Computed values

Compound & Space group & Case & Functional & Remark & Result & observed \\
\hline
carbon & R-3 & (10-11) surface plane, 10.2 Å film with H-terminated surfaces & GGA-PBEsol & - & electron affinity 1.01 eV & - \\
CoIr & P4/mmm & - & GGA-PBEsol & - & calculated band gap 0.00 eV & - \\
MnFeCl4 & C2/m & - & rVV10 & - & lattice constant a 11.74 Å; lattice constant b 3.618 Å; lattice constant c 6.337 Å; density 3.165 g/cm³; mean distance to the nearest neighbour 2.508 Å; β of the conventional cell 100.2 ° & - \\
Ge2Ir2NiPdSi2 & Pm & - & GGA-PBEsol & - & density 10.82 g/cm³; mean distance to the nearest neighbour 2.398 Å; lattice constant a 5.443 Å; lattice constant b 3.517 Å; lattice constant c 6.019 Å; β of the conventional cell 90.08 ° & - \\
Ga2SeS & - & sheet & HSE & - & ionization potential 6.44 eV & - \\
Ti2ZnSn & Pmmm & (110) surface, 4.7 Å film & r²SCAN & - & density of states within about 0.2 eV of the Fermi level 1.141 states/eV per atom & - \\
rock-salt LaSb & Fm-3m & neutral Sb vacancy, 32-atom cell, Sb-rich & GGA-PBEsol & - & formation energy 3.05 eV & - \\
ordered InP0.5Sb0.5 & R3m & (11-20) surface plane, film thickness 6.6 Å & GGA-PBEsol & - & electron affinity 4.62 eV & - \\
WSiC2 & R3m & - & GGA-PBE & - & lowest optical phonon at the zone centre (negative if imaginary) 136.4 cm⁻¹ & - \\
m-hafnium(IV) oxide & - & (0 1 0) surface plane, film thickness 10.3 Å & GGA-PBEsol & - & surface energy 2.75 J/m² & - \\
Cd2SSe2TeZn2 & Pmm2 & - & r²SCAN & - & mean distance from Zn to its 4 nearest neighbours 2.497 Å & - \\
AuGaIn & F-43m & substitutional Zn on the In site, 1 out of 8 & GGA-PBE & doubtful: it includes the strain energy of another functional's geometry & substitution energy 0.08 eV & - \\
orthorhombic Cu2GeSe3 & Imm2 & (100) surface, 4.0 Å film & GGA-PBEsol & - & mean distance to the nearest neighbour 2.315 Å; distance between the film's outermost nuclei 2.576 Å; shortest distance between two atoms 2.311 Å & - \\
ordered W0.5Mo0.5C & P-6m2 & (11-20) surface plane, film thickness 4.3 Å & r²SCAN & - & calculated band gap 0.00 eV & bulk W0.5Mo0.5C (hexagonal, P-6m2): band gap 0 eV (a metal, no gap) \\
OPb4S3 & - & isolated sheet & LAK & - & ionization potential 3.95 eV & - \\
B4C4LuY & P4/m & - & PET-MAD-S 1.6 (machine-learned potential) & - & shear modulus (Hill average) 101.7 GPa; Young's modulus (Hill average) 252.3 GPa; highest zone-centre vibration of the computed cell 1237 cm⁻¹; energy of mixing from YB2C2 and LuB2C2 in the P4/mbm structure 2.038 meV/atom; Poisson's ratio (Hill average) 0.240; longitudinal speed of sound in a polycrystal 7.114 km/s & - \\
S5SeZn6 & Cm & substitutional Sb on the S site (site 1 of 5), 1 out of 10 & MACE-MPA-0 (machine-learned potential) & - & substitution energy 2.79 eV & - \\
AuInSeTe & R3m & - & PET-OMat-S (machine-learned potential) & - & bulk modulus 37 GPa & - \\
InVC2 & P63mc & - & GGA-PBEsol & - & static dielectric constant 27.8 & - \\
ordered GeS0.5Te0.5 & Cm & (0 1 0) surface plane, film thickness 12.1 Å & GGA-PBE & - & mean distance to the nearest neighbour 2.528 Å; distance between the film's outermost nuclei 10.50 Å; shortest distance between two atoms 2.376 Å & - \\
KLiS2Zn & I-4m2 & (1 0 0) surface plane, film thickness 7.8 Å & MS2 & doubtful: it includes the strain energy of another functional's geometry & surface energy 0.47 J/m² & - \\
I2O6Zn & P3 & isolated sheet, layer count 2 & PBEsol+D3 & doubtful & ionization potential 5.16 eV & - \\
PbSe2Sn & P4/nmm & - & GGA-PBE & - & formation energy -0.49 eV per atom & - \\
CrO6Sr2V & Fm-3m & neutral Cr vacancy, 40-atom simulation cell & GGA-PBE & - & net spin moment of the cell 6.002 μB; largest spin moment on one atom 1.778 μB & - \\
Cd5Pt5Sr2 & Amm2 & - & PET-OMAD-S (machine-learned potential) & - & shear modulus (Hill average) 40.35 GPa; Young's modulus (Hill average) 107.1 GPa & - \\
PtZnZr4 & C2/m & (1 0 0) surface plane, film thickness 10.9 Å & LDA & - & calculated band gap 0.00 eV & - \\
tetragonal potassium antimony hexafluoride & P42/mcm & - & LDA & - & volume 15.2 Å³ per atom & - \\
Cd2HgS5Zn2 & R3m & neutral O at an interstitial site, 30-atom simulation cell & PBE0 & - & calculated widest gap near the Fermi level 2.225 eV; calculated gap between filled and empty levels 2.225 eV & - \\
ordered In0.5Ga0.5S & P-6m2 & neutral Ga vacancy, vs. pure elements, 32 atoms/cell & LDA & doubtful: it includes the strain energy of another functional's geometry & formation energy 3.28 eV & - \\
β-Mn2V2O7 & C2/m & (010) surface, 8.5 Å film & LDA & - & largest spin moment on one atom 3.523 μB & - \\
SrAl2Si2 & P-3m1 & (11-20) surface, 8.4 Å film & GGA-PBEsol & - & mean distance to the nearest neighbour 2.601 Å; distance between the film's outermost nuclei 6.532 Å; shortest distance between two atoms 2.438 Å & - \\
ordered Zr0.5Ti0.5Si & Pmn21 & (1 0 0) surface plane, film thickness 5.5 Å & GGA-PBE & doubtful: it includes the strain energy of another functional's geometry & surface energy 1.82 J/m² & - \\